[r2SCAN+rVV10] tetragonal MgHgSn₂P₄(001) surface [I-4]: surface energy γ = 0.8 J m-2